First-principles data

crystal  system  method  lowest optical phonon wavenumber at Γ [cm-1]
solid Ga(C8H14NO)(NMe2)2 (C8H14NO has SMILES CC([O-])=CC(C)=NC(C)C)  molecular crystal, space group P21/c, 4 formula units per primitive cell  rev-vdW-DF2  27